First-principles data

Si0.5Ge0.5(100)-(2×1), with one H on each dimer atom, etch step (*Ge)2(*GeH)SiH + HF(g) → (*Ge)(*GeH)SiHF + *GeH (HF breaking the Si-Ge back bond), at the Si that starts bonded to H at 1.49, Ge at 2.38, Ge at 2.39 and Ge at 2.45 Å, whose 2.39 Å bond breaks, 1.22 nm² cell by transition-state theory on HSE06-D3(BJ)//r2SCAN+rVV10 with a ωB97M-V cluster correction (remark: r2SCAN+rVV10 missed its lab check on barriers; one random arrangement of the alloy) => log10(r/s⁻¹) for barrier crossing per vacant site from the gas at 1 Torr and 25 °C -22.2, log10(r/s⁻¹) for barrier crossing per vacant site from the gas at 1 Torr and 250 °C -11.3, log10(r/s⁻¹) for barrier crossing per vacant site from the gas at 1 Torr and 600 °C -5.4, log₁₀ of the surface reaction rate constant k (s⁻¹) from the adsorbed state at 25 °C -16.2, log₁₀ of the surface reaction rate constant k (s⁻¹) from the adsorbed state at 250 °C -4.2